Calculated properties

[N12] Sc3GeTe2 (Immm), with the lattice vectors of Sc3SiTe2: density of states within about 0.2 eV of the Fermi level = 0.388 states/eV per atom
[r²SCAN] TlY2CsSe4 (P-6m2): hole mass (harmonic mean over directions) = 0.718 m_e
[r²SCAN] W4Ta (R-3m), +2% (11-20) biaxial strain, out-of-plane dimension fixed: lowest optical phonon at the zone centre (negative if imaginary) = 154.2 cm⁻¹
[HISS] MoPt (Pmma), +2.4% shear strain between [010] and [001]: density of states within about 0.2 eV of the Fermi level = 0.331 states/eV per atom, mean Fermi velocity = 6.865 10⁵ m/s, energy relative to the unstrained cell = 4.042 meV/atom, shear stress = 3.646 GPa
[PBEsol] Ti2CN4 (P-3m1) (remark: without LO-TO splitting): top optical phonon = 2075 cm⁻¹
[LDA] In3Ga2P2Bi3 (C2) (remark: doubtful: it includes the strain energy of another functional's geometry): energy of formation = -0.1 eV per atom
[PBEsol] RhZr3Si3Ge2 (P-62m) (remark: doubtful): density of states within about 0.2 eV of the Fermi level = 0.502 states/eV per atom
[r²SCAN] CmCo2 (Fd-3m) (remark: not the ground state; without LO-TO splitting): top optical phonon = 249 cm⁻¹